Calculated properties

Within DFT-r2SCAN, Sr6Pt2In [Immm, No. 71] is found to have a net spin moment of 0.1 μB per atom.
Within DFT-r2SCAN, Ti6C3ON2 [C2/m, No. 12] is found to have a V/N of 10 Å³/atom.
Within DFT-r2SCAN, KC8 [Fddd, No. 70] (remark: metallic, and in good metals electrons carry most of the heat) is found to have an electronic thermal conductivity κe at 300 K estimated using the Wiedemann-Franz law of 70 W/m-K, a bulk modulus divided by modulus of rigidity of 1.41, a vl of 10.4 km/s, a transverse sound velocity of 6.28 km/s, a Debye velocity of 6.95 km/s, a θD of 890 K and a κ_min of 2.4 W/m-K. Experiment gives it a Debye temperature of 234.8 K (stage-1 graphite intercalation compound).
Ba3UVS6 [R-3c, No. 167] was studied in r2SCAN+rVV10, where its V/N equals 26 Å³/atom.
CaLaPt8Ga2 [P6/mmm] was studied in DFT-r2SCAN, where its mean Bader charge on calcium atoms equals 1.49 e, its mean Bader charge on lanthanum atoms equals 1.80 e, its mean Bader charge on platinum atoms equals -0.58 e and its mean Bader charge on gallium atoms equals 0.69 e.
FrBaTaS4 [P21/m] was studied in r2SCAN+rVV10, where its 5p orbital population per Ba atom (occupied states) equals 6.0, its Ba 5p-band center vs. VBM (occupied states) equals -11.98 eV, its 5d orbital population per Ta atom (occupied states) equals 3.7, its 3p orbital population per S atom (occupied states) equals 4.8 and its S 3p-band center vs. VBM (occupied states) equals -1.61 eV.
Cs3BaPb2F9 [P-3m1, No. 164] was studied in DFT-r2SCAN, where its conduction-band effective mass equals 1.50 m₀.
ZrTi4In [Cmmm, No. 65] was studied in DFT-r2SCAN, where its ε1 at 633 nm equals -1.9 and its imaginary part of the relative permittivity at 633 nm equals 26.
Sc4InSnN [Cmcm, No. 63] was studied in DFT-r2SCAN, where its elastic stiffness constant C11 equals 192 GPa, its elastic stiffness constant C12 equals 37.1 GPa, its elastic stiffness constant C13 equals 38.0 GPa, its elastic stiffness constant C22 equals 171 GPa, its elastic stiffness constant C23 equals 37.1 GPa and its elastic stiffness constant C33 equals 192 GPa.
Within DFT-r2SCAN, SrNiUS4 [P21/m, No. 11] is found to have a total DOS at the Fermi energy calculated with SOC of 0.54 per eV per atom.
CsAgHgTe2 [C2/m, No. 12] was studied in r2SCAN+rVV10, where its mean Bader charge on cesium atoms equals 0.77 e, its mean Bader charge on silver atoms equals 0.14 e, its mean Bader charge on mercury atoms equals 0.10 e and its mean Bader charge on tellurium atoms equals -0.51 e.
NaTlLaCl5 [C2/c, No. 15] was studied in r2SCAN+rVV10, where its Vzz at the Na nucleus equals 0.52 ×10²¹ V/m², its EFG asymmetry parameter η at the Na site equals 0.70, its unsigned quadrupole coupling constant (QCC) of Na equals 1.32 MHz, its Na NQR frequency ν_NQR (highest line) equals 0.711 MHz, its Vzz at the Tl nucleus equals -12.2 ×10²¹ V/m² and its EFG asymmetry parameter η at the Tl site equals 0.49.